Calculated properties

formula	method	remark	reaction energy relative to isolated adsorbed species, without coadsorbate interactions [eV]
surface reaction N(CH3)2(ads) + HCOOH(ads) → HN(CH3)2(ads) + HCOO(ads) on Mo(110)	rev-vdW-DF2	not checked against measurements	-0.39
elementary step CH3CH2CH2CH2* + * → CH3CH2CH2CH* + H* on Ru(10-11)	r2SCAN+rVV10//rev-vdW-DF2	not checked against measurements	-0.46